Simulation summary

rubidium indium arsenide (RbIn2As2) (P63/mmc, no. 194) | r2SCAN+rVV10 | computed bandgap energy 0.00 eV
Sc4AsS4(001) surface (I4/m, no. 87) | r²SCAN | surface energy σ 0.49 J/m²
CrVO4-type vanadium(III) orthophosphate, temperature: 300 | HSE | HSE06-BTE ratio of four-phonon to total scattering for heat-conducting modes at T = 300 K 3.3 % | phonon mean free path at 50% cumulative lattice thermal conductivity at 300 K (BTE, HSE06) 47.8 nm
HfZr2 intermetallic (P6/mmm, no. 191), (10-12)-oriented surface | r²SCAN | surface energy σ 2.08 J/m²